Calculated properties

AgSc₂Zr₂(110) slab (space group I4/mmm), d_slab = 6.7 Å by SevenNet-l3i5 (machine-learned potential) => surface energy σ 0.84 J/m2
Pd2Al (space group I4/mmm), (001) surface, 14.8 Å film by HISS => WF 4.76 eV
iron disilicide (FeSi₂) (space group P4/mmm), Al at the Si position, on 1 of 36 sublattice sites by r2SCAN+rVV10+SOC => substitution energy E_sub -0.32 eV
Al₈GaN₁₀Sc (space group C2/m) by HSE06 => volume 8.7 A^3/atom
Mg2AgInS4 (space group Cm) by r2SCAN+D4 => electron effective mass m* 0.23 mₑ
Nb2W5C2N5 (space group P-6m2) by SCAN (remark: doubtful: it includes the strain energy of another functional's geometry) => E_form -0.52 eV/atom
MgY2Rh3 (space group P-3m1), (10-10) surface, 8.1 Å film by r2SCAN+SOC => WF 3.41 eV
ordered WSe₀.₅Te₁.₅, Sb at the Te position (site 1 of 3) in a sheet, on 1 of 18 sublattice sites by optPBE-vdW (remark: doubtful: it includes the strain energy of another functional's geometry) => substitution energy E_sub 1.27 eV